First-principles data

Compound, Space group, Case, Method, Remark, Result
bare amorphous HfO2, -, "C atom (in C2H5O; bonded to 3 H and C) of reacted EtOH (split into C2H5O (on Hf) and H (on O)), coverage 0.84 per nm²", r2SCAN+rVV10, "one small patch, and a learned potential made the glass; other products may be lower", smallest bonded C–H distance 1.09 Å; C-H bond length (max) 1.10 Å; C–C bond length 1.52 Å; height relative to the topmost heavy atom of the surface before adsorption 0.8 Å
"interfacial Y in the Cu(111)/Al2O3(0001) coincidence interface (alpha polymorph of Al2O3, Al-terminated)", -, "area per solute 0.72 nm², supercell with 13:4 surface cells, rotation angle 13.9°, in-plane strains in Al2O3 of -4.2% and -4.2%", RPBE, "not checked against measurements; an idealized interface, with no sites tried inside the Al2O3; the cell's two interfaces act on each other across the thin layer; a lower, rearranged form isn't counted", "ΔE_seg for the most stable segregation site, bulk Cu substitutional reference (negative = attractive) -2.97 eV"
wurtzite beryllium oxide, "P6_3mc, no. 186", "H–vacancy defect pair (H(i)–V(Be)), charge -1, Cs symmetry, atom: the defect's H, with 1 O as neighbours", r2SCAN, -, H...O separation to the closest acceptor toward which the O-H bond is directed 2.1 Å; oxygen–oxygen distance from the donor to the closest acceptor that its O–H bond points towards 2.82 Å; ∠O–H···O (nearest acceptor faced by O–H) 127 degrees
Ti(N(CH3)2)2Cl2 adsorbed on Al-terminated γ-TiAl(110) precovered with 3.7 N(CH3)2 per nm², -, slab cell with a surface area of 1.37 nm², r2SCAN+rVV10//rev-vdW-DF2, "the slab's lower magnetic state isn't used; a rough estimate, and no saddle", "energy cost of forcing the molecule through the layer, with respect to the gas 0.55 eV"